{"formula": "ordered Hf0.5Zr0.5O2", "sg": "Pc, no. 7", "case": "aluminum-carbon pair (AlHf–CO), polar orthorhombic phase, Hf and Zr in alternate (001) planes, charge 0, spin 1/2, on the O site with 2 Hf and 1 Zr at a mean 2.11 Å, about C1 symmetry, nucleus: Zr with 7 O at 2.03 to 2.78 Å and 1 C at 2.31 Å, 2.31 Å from the atom with the most spin", "xc": "PBEsol on HSE06 geometries", "remark": "the isotropic part is numerically unsure by about 3 MHz; the isotropic part lacks core polarization", "isotropic hyperfine parameter a for zirconium-91 [MHz]": 11.0}
{"formula": "wurtzite GaN", "case": "manganese-beryllium pair (Mn_{Ga}–Be_{i}), charge +1, spin 5/2, about Cs symmetry, nucleus: Ga with 4 N at 1.90 to 1.96 Å, 3.0 Å from the atom with the most spin, mean of 2 alike", "xc": "r2SCAN on HSE06 geometries", "⁶⁹Ga quadrupolar coupling constant C_Q [MHz]": 9.04, "spin-up minus spin-down electron count in the atom's Voronoi cell [electrons]": 0.014}
{"formula": "Pca2₁ ZrO2 with 6.25% Mg on cation sites, compensated by vacancies on 3.12% of O sites", "case": "(111)-oriented film at 0% epitaxial strain, biaxial, one Zr30Mg2O62 special quasirandom structure, uniform switching through the t-phase", "xc": "r²SCAN", "remark": "not checked against measurements; the tetragonal structure is distorted", "energy barrier for polarization reversal [meV per formula unit]": 14.9, "total energy change on polarization reversal with the dopant configuration frozen [meV per formula unit]": 1.0, "half the switched polarization along c [μC/cm2]": 42.8}
{"formula": "a (110) superlattice of perovskite BaTiO3 and CaTiO3", "case": "1 and 1 cation planes in turn, stress-free, space group Amm2", "xc": "r2SCAN+rVV10", "remark": "not checked against measurements; functionals give different forms of the perovskite cell", "mean bond distance around Ba [angstrom]": 2.809, "shortest bond distance involving barium [angstrom]": 2.628, "Ba effective coordination number": 11.4, "largest Ba displacement magnitude u_max from ideal positions [angstrom]": 0.16, "mean bond distance around Ca [angstrom]": 2.520, "shortest bond distance involving calcium [angstrom]": 2.386}
{"formula": "a-InGaZnO (In:Ga:Zn = 10:1:1)", "case": "In atom (bonded to 5 O at 2.04 to 2.19 Å), defect-free, melt-quenched sample 5", "xc": "LAK on r2SCAN geometries", "remark": "such values missed their lab check, which had only other elements; a learned potential made the glass", "¹¹⁵In C_Q [MHz]": -158}
{"formula": "zinc-blende SiGe", "sg": "F-43m", "case": "interstitial W, an ordered alloy, in the lowest form on its migration path", "xc": "DD-r2SCAN", "remark": "not checked against measurements", "one third of the trace of the isotropic elastic dipole tensor, Tr(P)/3, in the 0 charge state (positive if the defect expands the lattice) [eV]": 2.7}
{"formula": "gas-phase ion-pair formation e⁻ + Ni(OH)(iPr-amd) → Ni(OH)⁻ + iPr-amd⁺ (rearranged) + e⁻", "case": "iPr-amd: N,N'-diisopropylacetamidinato", "xc": "r2SCAN-D4//ωB97X-D3(BJ)", "remark": "not checked against measurements; a ground state's spin is unsure", "thermodynamic energy threshold E_thr at 0 K [eV]": 8.40}
{"formula": "uncharged aqueous species [Cr(C6H4O2)(OH)(H2O)3]", "case": "octahedral, quartet, ligand bound by 2 phenolic O; ligand, in any protonation state: catecholate", "xc": "ωB97M-V/SMD//B3LYP-D4 with no outer waters", "Cr–O (ligand phenolic) Wiberg bond order": 0.52, "Wiberg index for the chromium–hydroxide bond": 0.61, "smallest Cr–O(water) Wiberg bond index (WBI)": 0.22, "Cr–H₂O Wiberg bond order (highest value)": 0.24}
{"formula": "gaseous CoH(cod)", "case": "name: (1,5-cyclooctadiene)hydridocobalt", "xc": "G0W0@ωB97X-D3(BJ)//ωB97X-D3(BJ)", "remark": "not checked against measurements; a ground state's spin is unsure", "binding energy of occupied level 25 counted down from the HOMO, degenerate levels counted once [eV]": 16.8, "binding energy of occupied level 26 counted down from the HOMO, degenerate levels counted once [eV]": 17.8, "binding energy of occupied level 27 counted down from the HOMO, degenerate levels counted once [eV]": 18.5, "binding energy of occupied level 28 counted down from the HOMO, degenerate levels counted once [eV]": 20.0, "binding energy of occupied level 29 counted down from the HOMO, degenerate levels counted once [eV]": 22.0, "binding energy of occupied level 30 counted down from the HOMO, degenerate levels counted once [eV]": 22.7}
{"formula": "zinc-blende GaAs", "sg": "F-43m, no. 216", "case": "sodium replacing gallium (NaGa), most stable geometry for each charge state", "xc": "HSE06", "(−/2−) CTL above the VBM [eV]": 0.51, "pressure dependence of the (-1/-2) level above E_V, d(E_T − E_V)/dP [meV/GPa]": 8, "pressure coefficient of E_C − ε(-1/-2) [meV/GPa]": 109}
{"formula": "uncovered (0001) surface of the hexagonal phase of La2O3", "case": "ordered monolayer of C6H6O (R-OH → RO* + H*, R = phenyl, H* on a surface anion), grafting density 4.99 molecules/nm², 2 per simulation cell", "xc": "rev-vdW-DF2", "remark": "this kind of calculation missed its lab check; such changes were mostly too negative; includes a rearrangement of the surface", "work function shift relative to the uncoated surface, from the vacuum potential step in the absence of band bending [eV]": -0.29}
{"formula": "HF-mediated cleavage of the Si(CH3)2-O Si-O bond in ring Si(CH3)2O(SiH2O)3 (low-k organosilicate cluster model), in water", "case": "extra explicit waters: 3, etchant: 1 M, mechanism: associative", "xc": "B3LYP-D4/C-PCM", "remark": "this method missed its lab check", "ΔG at 25 °C from the lower to the upper of the two points defining the ωB97M-V barrier [kJ/mol]": 103.2}